MgGa(CN2)N in P3m1, #156 / r2SCANh / average volume per atom: 11.9 Å³ per atom